r2SCAN+rVV10 run on clean Cu(100), O atom (bonded to 4 Cu of the surface) of adsorbed atomic O, surface concentration Γ = 0.99 nm⁻² finished: minimum O–Cu bond distance to the substrate = 1.96 Å, length of the longest bond from oxygen to surface copper = 1.97 Å, height z (z = 0 at the top heavy atom of the adsorbate-free surface) = 0.8 Å